Simulation summary

When the etch step ClF3(g) → Cl (on 1 P) + F (on 1 Ga and 1 P) + 2 F (each on 1 Ga), with the surface's Ga-P parted (ClF3 breaking its Cl-F bond) on bare GaP(110) (1.25 nm² cell) is calculated with RPBE//r2SCAN+rVV10 (remark: not checked against measurements), the ΔE_rxn (separated reactants → product) is -6.77 eV.